First-principles data

Compound; Symmetry; Case; Functional; Remark; Result
α-cristobalite SiO2(101) with 4.9 single silanols per nm²; -; "reaction O-Sb(NMe2)2* + H2O → O-Sb(NMe2)(OH)* + HNMe2 (co-reactant's ligand exchange; following O-H* + Sb(NMe2)3 → O-Sb(NMe2)2* + HNMe2; the grafted Sb is bonded to one O of the surface), 1.63 nm² cell"; r2SCAN+rVV10; the saddle covers only a later part of the step; "R(Sb-O) in the transition-state geometry, new bond 2.24 Å; R(H-O) in the transition-state geometry, new bond 1.27 Å; R(H-N) in the transition-state geometry, new bond 1.07 Å; TS bond length of the shorter of the two O–H bonds that are cleaved 1.13 Å; TS bond length of the longer of the two O–H bonds that are cleaved 1.53 Å; R(Sb-N) in the transition-state geometry, bond broken 2.23 Å"
clean monoclinic HfO2(-111) surface; -; "C atom (in C12H10Co2O6; bonded to O and Co; one of 4 alike) of reacted dicobalt hexacarbonyl tert-butylacetylene (rearranged), adsorbed at an areal density of 0.76/nm²"; r2SCAN on r2SCAN+rVV10 geometries; other products may be lower; "ground-state q_Bader(C) 1.07 e; max–min spread in initial-state C 1s chemical shifts among like atoms 0.22 eV"
wurtzite GaN; P6_3mc, no. 186; calcium-cadmium pair (CaGa–CdGa), total magnetic moment 1 μB for q = -1 and 0 μB for q = -2, metastable configuration at q = -2; r2SCAN meta-GGA; the pair isn't bound at some charges; "total mass-weighted distortion ΔQ (-1/-2) 1.69 amu^½ Å; max. atomic displacement, -1/-2 0.17 Å"
the reaction CH3CHOH* → CH2CHOH* + H* on Pt(111); -; -; rev-vdW-DF2; -; "transition-state C–H bond length for the bond being broken 1.55 Å; rigid-slab imaginary frequency at the first-order saddle point, given as a positive number 822 cm-1; q_ads(TS), net Bader charge 0.24 e; change in forward activation energy on including zero-point energy -0.14 eV"
amorphous oxide of In and Zn in the atomic ratio 1:5; -; Zn atom (bonded to 4 O at 1.91 to 2.10 Å), pristine, quenched model 6; r2SCAN with semicore states; "such values missed their lab check; a learned potential made the glass"; zinc-67 quadrupolar coupling C_Q 24.2 MHz
dissociation of Zn(Me-amd)(C2H5)* into Zn(C2H5)* and Me-amd* on Ni(111); -; Me-amd: N,N'-dimethylacetamidinate; RPBE//rev-vdW-DF2; this method puts whole depositions too far uphill; ΔE_rxn (species adsorbed separately) -0.87 eV
W(110)-(2×1)-O, 0.5 ML O in threefold hollow sites; -; recoil ejection of W from the surface, outward kick perpendicular to the surface on the W atom (10 W-W plus 1 W-O surface bonds, 1.20 Å below the top atom), 1.13 nm² supercell at 0 K, one trajectory after 11.22 eV recoil; r2SCAN molecular dynamics; -; "magnetisation integrated within the W's atomic spheres at t = 16.01 fs 0.00 μB; magnetisation integrated within the W's atomic spheres at t = 33.68 fs 1.16 μB; magnetisation integrated within the W's atomic spheres at t = 51.68 fs 2.18 μB; magnetisation integrated within the W's atomic spheres at t = 72.68 fs 3.03 μB; magnetisation integrated within the W's atomic spheres at t = 96.68 fs 3.44 μB; magnetisation integrated within the W's atomic spheres at t = 123.68 fs 3.86 μB"
amorphous InGaZnO4 cooled from the melt at 3 K/ps; -; "O atom (bonded to 2 In, 1 Ga and 1 Zn; to 1 In, 1 Ga and 1 Zn without the defect; 3.04 Å from the defect) at an O vacancy with one H 3.6 Å away (charge -1; as H on metal; the missing O was bonded to 2 In and 1 Zn; the metals nearest to the vacant site are Zn at 1.4 Å, Ga at 1.5 Å, In at 2.4 Å, Zn at 2.9 Å and Zn at 3.5 Å)"; r2SCAN meta-GGA; "such values missed their lab check; a learned potential made the glass; metals trap two of the electrons, and in HSE06 such forms are almost never as stable as charge +1; the sign means little, as η is near 1"; "¹⁷O quadrupolar coupling constant C_Q -3.38 MHz; electric field gradient asymmetry parameter 0.91"
gaseous InMeCl; -; name: chloro(methyl)indium; binary-encounter-Bethe (BEB) theory on G0W0 levels//ωB97X-D3(BJ); not checked against measurements; "total ionization cross section at an incident electron energy of 10 eV 0.249 Å²; total ionization cross section at an incident electron energy of 12 eV 0.906 Å²; total ionization cross section at an incident electron energy of 15 eV 2.47 Å²; total ionization cross section at an incident electron energy of 20 eV 5.13 Å²; total ionization cross section at an incident electron energy of 30 eV 8.46 Å²; total ionization cross section at an incident electron energy of 50 eV 11.1 Å²"
bare (110)-oriented Mo; -; "band of the symmetric Mo-C stretch of C bonded to Co, three Mo and O (mixed with the skeletal bend at C bonded to Co, three Mo and O; one mode per cell) at the reacting site after the step CoCp(CO)2 → Co(C5H5)(CO)* + CO*, 1.1 nm² surface cell"; r2SCAN+rVV10; "not checked against measurements; the product may have lower forms"; infrared intensity I⊥ (per cell, field perpendicular to the surface plane) 13 km/mol
ZrHfO4; Pc, no. 7; strontium-tantalum pair (SrHf–TaHf), ordered alloy, lowest-energy configuration for each charge state; r2SCAN meta-GGA; "the supercell may bias an open shell's anisotropy; not checked against measurements"; "linear strain dependence of the formation energy under in-plane biaxial tension on (001), defect charge -2, Fermi level pinned at the valence band edge -213 meV/%; strain sensitivity of the charged-state formation energy at the VBM, q = -2, uniaxial tensile stress along [100], signed per unit tensile strain -17 meV/%"
polar orthorhombic (Pca21) HfO2 with Sc on 6.25% of the cation sites and Mo on 3.12% of the cation sites; -; zero external stress, random alloy modelled by one Hf29Sc2MoO64 SQS; DFT-LDA; not checked against measurements; orientationally averaged ε∞ 5.34
gas-phase dissociative electron attachment e⁻ + ScCp2H → ScCp2 + H⁻; -; -; PBE0-D3(BJ)//ωB97X-D3(BJ); not checked against measurements; Eth (thermochemical, 0 K) 2.13 eV
diamond cubic Si; Fd-3m; Bi on Si's site next to Bi on Si's site, charge 0, atom: Si with 3 Si at 2.32 to 2.36 Å and 1 Bi at 2.60 Å, 2.6 Å from the defect; r2SCAN ΔSCF; "such values missed their lab check; one k-point can split like atoms by about 0.3 eV; the frozen core may make Si's shifts 10 to 20% too large"; "ΔBE(Si 2p) vs. defect-free bulk -0.10 eV; initial-state contribution to the Si 2p core-level shift relative to the perfect crystal 0.16 eV; final-state contribution to the Si 2p core-level shift relative to the perfect crystal -0.26 eV"
hydroxylated wurtzite ZnO(0001), with 5.6 bridging OH per nm²; -; "O atom (in C2H6InO; bonded to H and In, and to Zn of the surface) of the adsorbed product of the step O-InEt2* + H2O → O-InEt(OH)* + C2H6 (earlier: InEt3 binds at O-H and loses Et as C2H6), coverage 0.92 per nm²"; r2SCAN on r2SCAN+rVV10 geometries; "the slab has an unscreened polarization field; the product may have lower forms"; "ground-state q_Bader(O) -1.29 e; O Bader charge (core-hole state, incl. hole charge) -0.84 e; Bader electron gain ΔN of the adsorbate in response to core ionization (overestimates the transferred charge) 0.25"
hydroxylated hexagonal La2O3(0001), with 10.0 OH per nm²; -; "reaction O-Zr(NMe2)3* + H2O → O-Zr(NMe2)2(OH)* + HNMe2 (co-reactant's ligand exchange; following O-H* + Zr(NMe2)4 → O-Zr(NMe2)3* + HNMe2; the grafted Zr is bonded to one O and two OH of the surface), 1.20 nm² cell"; ωB97M-V//r2SCAN+rVV10; not checked against measurements; "ΔE_ads before reaction (negative if bound) -0.87 eV; energy of reaction between isolated reactants and isolated products -0.67 eV; reaction energy to the adsorbed product state, referenced to the separated reactants, before desorption -0.83 eV; product desorption energy 0.16 eV"